GaY3Se2 (space group Immm, #71), +2% (001) biaxial strain, out-of-plane dimension fixed by MS-B86bl → calculated electronic band gap 0.00 eV
MgPb4Se3S2 (space group Immm) by r²SCAN (remark: doubtful) → mean clamped-ion dielectric constant 13.09, static refractive index n(0) averaged over directions 3.618
AlIn3P3As (space group Amm2, #38) by HISS+SOC → calculated electronic band gap 2.14 eV
ZnPb4Se2Te3 (space group R3m, #160) by GGA-PBEsol (remark: without LO-TO splitting) → maximum zone-center phonon frequency (no LO-TO splitting) 140 cm⁻¹
TiBe2 (space group P6/mmm, #191) by LDA → N(E) within ~0.2 eV of E_F 0.689 states/eV per atom, Fermi velocity averaged over the Fermi surface 3.529 10⁵ m/s
Zn2MgSr (space group R-3m, #166) by HSE06 → formation energy per atom -0.14 eV per atom
Sr9PN5 (space group Cm, #8) by HSE06 → average bond length from N to its 4 closest atoms 2.609 Å, average bond length from P to its 4 closest atoms 2.953 Å
Cd2SSe (space group I41/amd, #141), (001)-plane biaxial strain: -0.75% by HISS → calculated minimum direct band gap 1.970 eV, E_strained − E_unstrained 1.075 meV/atom, mean biaxial stress (tension positive) -1.089 GPa
L21 GaCo2Fe by r2SCAN+SOC → N(E) within ~0.2 eV of E_F 0.398 states/eV per atom, max. atomic spin moment m_s 2.921 μ_B, largest orbital moment magnitude on any atom 0.041 μ_B
WVSi2C4 (space group P3m1, #156) by MACE-MPA-0 (machine-learned potential) (remark: without LO-TO splitting) → maximum zone-center phonon frequency (no LO-TO splitting) 720 cm⁻¹
In6Ir (space group P4/mmm, #123), (110)-plane biaxial strain: -1.5% by GGA-PBEsol → atomic volume 23.3 Å3/atom
TiNa2K2Te4 (space group C222, #21), (100)-plane biaxial strain: -2% by r²SCAN → E_strained − E_unstrained 1.578 meV/atom, mean biaxial stress (tension positive) -0.320 GPa